First-principles data

| Formula | Symmetry | System | Functional | Remark | Result |
|---|---|---|---|---|---|
| ZnGeP2 | P-4m2 | - | r²SCAN | the crystal is unstable | energy change ΔE_rxn on separating out solid Zn 0.99 eV per Zn atom |
| BiInSe3 | P1, triclinic | NM calculation | r2SCAN+rVV10 | - | formation energy from the elements -0.54 eV atom⁻¹ |
| SrLa3Ni2N4 | Amm2 | - | PBEsol | - | volume per atom 16.7 Å³ per atom |
| SnIrS4 | C2/m, monoclinic | - | r2SCAN+rVV10 | - | formation energy from the elements -0.48 eV atom⁻¹ |
| V2ZnSi3 | C2, monoclinic | - | r²SCAN | - | volume per atom 12.8 Å³ per atom |
| Ni2Ir2S5 | P-1, triclinic | - | r2SCAN+rVV10 | - | net spin moment 0.00 μB per atom |
| CaScGaO4 | P2_12_12_1, orthorhombic | NM calculation | r2SCAN+U | - | volumetric mass density 4.51 g/cm^3 |
| InHfPSe6 | C2/m | - | r2SCAN+rVV10 | - | volume per atom 26.4 Å³ per atom |
| La2GeS | R-3m | - | r2SCAN+rVV10 | - | volumetric mass density 5.63 g/cm^3; energy relative to competing phases 37 meV/atom; cohesive energy 5.62 eV atom⁻¹; N(EF) 0.23 per eV per atom |
| SnMoN2 | P-6m2, hexagonal | - | r2SCAN+rVV10 | - | volume per atom 12.7 Å³ per atom |
| Fe2Ru4AlGe | R-3m, rhombohedral | - | r²SCAN | - | bulk modulus B0 241 GPa |
| CrB4 | Pnnm | (101) surface, no spin | r²SCAN | - | surface energy γ 2.45 J/m2 |
| ZnMnO2 | P3m1 | (11-20) surface | r2SCAN+U | - | IP 5.00 eV |
| Na15CaIn4O9F11 | Pm, monoclinic | - | r²SCAN | - | formation energy from the elements -2.52 eV atom⁻¹ |
| Li3Y2Fe5Te10 | C2/m, monoclinic | - | r²SCAN | - | volume per atom 25.0 Å³ per atom |
| TiGaSn | P2, monoclinic | - | r²SCAN | - | maximum local moment m_max 0.55 Bohr magnetons; saturation magnetization 0.02 T; abs(P(EF)) 5 % |